Q: What does DFT (r2SCAN) give for orthorhombic Au<sub>3</sub>GaSi in Cmcm, no. 63?
A: The absorption cross section per particle volume (C<sub>abs</sub>/V) for a small sphere immersed in water, 400 to 700 nm is 22 μm²/μm³ and the absorption cross section per particle volume (C<sub>abs</sub>/V) for a small sphere immersed in water, 700 to 1350 nm is 6.6 μm²/μm³.

Q: What does DFT (r2SCAN) give for Ca3Y3MgS8 in R-3m?
A: The absorption cross section per particle volume (C<sub>abs</sub>/V) for a small sphere immersed in water, 400 to 700 nm is 1.0 μm²/μm³ and the absorption cross section per particle volume (C<sub>abs</sub>/V) for a small sphere immersed in water, 700 to 1350 nm is 6.7 μm²/μm³.

Q: What does DFT (r2SCAN) give for tetragonal CaCoRuB<sub>2</sub> in I-4m2, no. 119?
A: The absorption cross section per particle volume (C<sub>abs</sub>/V) for a small sphere immersed in water, 400 to 700 nm is 14 μm²/μm³ and the absorption cross section per particle volume (C<sub>abs</sub>/V) for a small sphere immersed in water, 700 to 1350 nm is 8.0 μm²/μm³.

Q: What does DFT (r2SCAN) give for monoclinic FeSi<sub>3</sub> in P2<sub>1</sub>/m, no. 11?
A: The absorption cross section per particle volume (C<sub>abs</sub>/V) for a small sphere immersed in water, 400 to 700 nm is 7.3 μm²/μm³ and the absorption cross section per particle volume (C<sub>abs</sub>/V) for a small sphere immersed in water, 700 to 1350 nm is 2.6 μm²/μm³.

Task: estimate the DFT (r2SCAN) result for tetragonal Ba<sub>2</sub>MgPd<sub>4</sub>Ga<sub>3</sub> in P-4m2, no. 115.
Answer: absorption cross section per particle volume (C<sub>abs</sub>/V) for a small sphere immersed in water, 400 to 700 nm 31 μm²/μm³ and absorption cross section per particle volume (C<sub>abs</sub>/V) for a small sphere immersed in water, 700 to 1350 nm 5.4 μm²/μm³

Task: estimate the DFT (r2SCAN) result for tetragonal Ti<sub>3</sub>Ni<sub>4</sub>Ga in P4/mmm, no. 123.
Answer: absorption cross section per particle volume (C<sub>abs</sub>/V) for a small sphere immersed in water, 400 to 700 nm 10 μm²/μm³ and absorption cross section per particle volume (C<sub>abs</sub>/V) for a small sphere immersed in water, 700 to 1350 nm 7.9 μm²/μm³

Task: estimate the DFT (r2SCAN) result for La2PdCu3Sb4 in P-4m2.
Answer: absorption cross section per particle volume (C<sub>abs</sub>/V) for a small sphere immersed in water, 400 to 700 nm 15 μm²/μm³ and absorption cross section per particle volume (C<sub>abs</sub>/V) for a small sphere immersed in water, 700 to 1350 nm 4.9 μm²/μm³

Q: What does DFT (r2SCAN) give for orthorhombic La<sub>2</sub>Re<sub>3</sub>B<sub>7</sub> in Pcca, no. 54?
A: The absorption cross section per particle volume (C<sub>abs</sub>/V) for a small sphere immersed in water, 400 to 700 nm is 12 μm²/μm³ and the absorption cross section per particle volume (C<sub>abs</sub>/V) for a small sphere immersed in water, 700 to 1350 nm is 4.0 μm²/μm³.

Task: estimate the DFT (r2SCAN) result for tetragonal Ta<sub>3</sub>W<sub>2</sub>Pd in P4/mmm, no. 123.
Answer: absorption cross section per particle volume (C<sub>abs</sub>/V) for a small sphere immersed in water, 400 to 700 nm 12 μm²/μm³ and absorption cross section per particle volume (C<sub>abs</sub>/V) for a small sphere immersed in water, 700 to 1350 nm 3.5 μm²/μm³

Task: estimate the DFT (r2SCAN) result for tetragonal CaY<sub>2</sub>Ag<sub>2</sub> in P4/mbm, no. 127.
Answer: absorption cross section per particle volume (C<sub>abs</sub>/V) for a small sphere immersed in water, 400 to 700 nm 40 μm²/μm³ and absorption cross section per particle volume (C<sub>abs</sub>/V) for a small sphere immersed in water, 700 to 1350 nm 5.9 μm²/μm³

Task: estimate the DFT (r2SCAN) result for tetragonal CaPdAuGa<sub>2</sub> in I-4m2, no. 119.
Answer: absorption cross section per particle volume (C<sub>abs</sub>/V) for a small sphere immersed in water, 400 to 700 nm 36 μm²/μm³ and absorption cross section per particle volume (C<sub>abs</sub>/V) for a small sphere immersed in water, 700 to 1350 nm 3.5 μm²/μm³

Task: estimate the DFT (r2SCAN) result for RuRh6Pt5 in Immm.
Answer: absorption cross section per particle volume (C<sub>abs</sub>/V) for a small sphere immersed in water, 400 to 700 nm 7.3 μm²/μm³ and absorption cross section per particle volume (C<sub>abs</sub>/V) for a small sphere immersed in water, 700 to 1350 nm 1.5 μm²/μm³

Task: estimate the DFT (r2SCAN) result for MAX-phase V<sub>2</sub>GeC.
Answer: absorption cross section per particle volume (C<sub>abs</sub>/V) for a small sphere immersed in water, 400 to 700 nm 14 μm²/μm³ and absorption cross section per particle volume (C<sub>abs</sub>/V) for a small sphere immersed in water, 700 to 1350 nm 5.4 μm²/μm³

Q: What does DFT (r2SCAN) give for Ti4C in R-3m?
A: The absorption cross section per particle volume (C<sub>abs</sub>/V) for a small sphere immersed in water, 400 to 700 nm is 14 μm²/μm³ and the absorption cross section per particle volume (C<sub>abs</sub>/V) for a small sphere immersed in water, 700 to 1350 nm is 6.4 μm²/μm³.

Task: estimate the DFT (r2SCAN) result for monoclinic Sr<sub>3</sub>Zn<sub>2</sub>In<sub>2</sub> in C2/m, no. 12.
Answer: absorption cross section per particle volume (C<sub>abs</sub>/V) for a small sphere immersed in water, 400 to 700 nm 33 μm²/μm³ and absorption cross section per particle volume (C<sub>abs</sub>/V) for a small sphere immersed in water, 700 to 1350 nm 5.4 μm²/μm³

Q: What does DFT (r2SCAN) give for Zr4RhPt in Cmmm?
A: The absorption cross section per particle volume (C<sub>abs</sub>/V) for a small sphere immersed in water, 400 to 700 nm is 13 μm²/μm³ and the absorption cross section per particle volume (C<sub>abs</sub>/V) for a small sphere immersed in water, 700 to 1350 nm is 3.9 μm²/μm³.